DFT results

DFT (r2SCAN) gives Li2C5O5·2H2O (C2/c) a r2SCAN gap without the coupling of 1.88 eV.

DFT (r2SCAN) predicts that Rb5PTe (P4/mmm) has a r2SCAN gap without the coupling of 0.51 eV.

DFT (r2SCAN) gives Ba₄PSe₂Br (P2/m) a r2SCAN gap without the coupling of 0.78 eV.

DFT (r2SCAN) gives CaIBr (P2₁/m) a r2SCAN gap without the coupling of 4.17 eV.

DFT (r2SCAN) gives C10H7Br2NO3S (P-1) a r2SCAN gap without the coupling of 2.82 eV.

DFT (r2SCAN) gives Na3(SeO4)F (P-43m) a r2SCAN gap without the coupling of 4.90 eV.

DFT (r2SCAN) predicts that Zr₃Pt₄Sb₄ (I-42m) has a r2SCAN gap without the coupling of 1.21 eV.

DFT (r2SCAN) predicts that Rb2KAlH6 (Fm-3m) has a r2SCAN gap without the coupling of 3.50 eV.

DFT (r2SCAN) predicts that ScSnTaO₆ (P4₂nm) has a r2SCAN gap without the coupling of 3.12 eV.

DFT (r2SCAN) predicts that RbTlWS4 (P21/m) has a r2SCAN gap without the coupling of 2.26 eV.

DFT (r2SCAN) predicts that C₅H₇N₃ (P2₁2₁2₁) has a r2SCAN gap without the coupling of 3.52 eV.

DFT (r2SCAN) predicts that SrCaI₄ (P2/m) has a r2SCAN gap without the coupling of 3.93 eV.